acetylacetone (enol) adsorbed on W(110), with half a layer of O in threefold hollows (2×1), adsorbed as the whole molecule, 0.88 per square nanometre / r²SCAN+rVV10 / net atoms-in-molecules (Bader) charge on the adsorbate -0.94 e / adsorbate-induced work-function shift, Δφ -0.92 eV
acetic acid adsorbed on bare α-quartz SiO2(0001), closed by siloxane bridges, adsorbed as the whole molecule, 0.70 per square nanometre / r²SCAN+rVV10 / net atoms-in-molecules (Bader) charge on the adsorbate 0.00 e / shift in the local vacuum level above the surface upon adsorption -0.19 eV
F<sub>2</sub>/Si(100)-(2×1)-F (one F bonded to each dimer atom), adsorbed as the whole molecule, 0.85 per square nanometre / r²SCAN+rVV10 (remark: at best metastable, as a reacted form is lower in r2SCAN+rVV10) / net atoms-in-molecules (Bader) charge on the adsorbate -0.07 e / shift in the local vacuum level above the surface upon adsorption -0.04 eV
Ru(EtCp)(dmpd) adsorbed on Ru(0001) precovered with 1.3 dmpd per nm², 1.59 nm² cell, dmpd: 2,4-dimethylpentadienyl / rev-vdW-DF2 / net QTAIM charge on the adsorbate 0.00 e / ΔWF on adsorption -0.64 eV / largest harmonic frequency of the adsorbed species 3144 cm-1
SiMe3Cl adsorbed on amorphous HfO2 with 6.7 OH per nm², coverage 0.84 per nm², intact / r²SCAN+rVV10 (remark: one small patch, and a learned potential made the glass) / net atoms-in-molecules (Bader) charge on the adsorbate 0.02 e / shift in the local vacuum level above the surface upon adsorption -0.37 eV
MoF<sub>6</sub> on 1 ML fcc-site H preadsorbed on Co(0001), adsorbed as the whole molecule, 1.19 per square nanometre / r²SCAN+rVV10 / net atoms-in-molecules (Bader) charge on the adsorbate -0.42 e / adsorbate-induced work-function shift, Δφ 1.42 eV / absolute net spin population of the adsorbate from Hirshfeld analysis 0.38 μ_B
CH2CH(CH)O adsorbed on Ir(111) / rev-vdW-DF2 / net QTAIM charge on the adsorbate -0.50 e / adsorption-induced work function shift Δφ for a surface area of 1.03 nm² per adsorbate -0.62 eV / largest harmonic frequency of the adsorbed species 2989 cm-1
Mo(321) with adsorbed cyclo-C(CH<sub>2</sub>CH<sub>3</sub>)CH<sub>2</sub>CHCHCHCH / rev-vdW-DF2 / net QTAIM charge on the adsorbate -0.97 e / adsorption-induced work function shift Δφ for a surface area of 1.11 nm² per adsorbate -0.74 eV / largest harmonic frequency of the adsorbed species 3093 cm-1